At the PBE0 level, GeTeF6 (R-3) (at 5 GPa) shows a computed band gap of 3.84 eV. According to M08-SO, Rb2PtBrCl2I (No. 38) has a computed band gap of 5.07 eV. According to DD-r2SCANH, BaPb2Te3 (No. 164) (-1% biaxial strain in the (0001) plane) has a computed band gap of 1.88 eV. According to DFT (PBEsol), CoPt2 (No. 139) (-1% biaxial strain in the (001) plane) has a density of states within about 0.2 eV of the Fermi level of 0.891 states/eV per atom, a mean Fermi velocity of 4.570 10⁵ m/s, a spin polarisation near the Fermi level of -43.53 %, a largest spin moment on one atom of 1.924 μB and a mean in-plane stress, positive in tension of -4.427 GPa. According to HSE06 hybrid DFT, V3Rh2Pt (No. 123) has a density of states within about 0.2 eV of the Fermi level of 0.721 states/eV per atom. According to BLYP, Cr4Zn2CP (P-3m1) (remark: doubtful) has a largest spin moment on one atom of 0.067 μB. At the MS1 level, Fe6CoNi5 (No. 10) (at 9 GPa) shows a net magnetic moment of 1.73 μB per atom. At the r2SCAN meta-GGA level, Ce2Cu2O2TeS (No. 74) shows a formation energy of -2.11 eV per atom. According to HSE06 hybrid DFT, SrGeF6 (No. 148) has a volume of 17.6 Å³ per atom. According to MS2, V3Cr3RhGa (No. 146) has a density of states within about 0.2 eV of the Fermi level of 1.354 states/eV per atom. At the DFT (PBEsol) level, ordered Hf2.5Ti0.5CN2 (No. 12) (+1% biaxial strain in the (001) plane) shows a volume of 11.5 Å³ per atom. According to HSE06 hybrid DFT, CaCu6Si2 (No. 123) has a lowest optical phonon at the zone centre (negative if imaginary) of 66.33 cm⁻¹.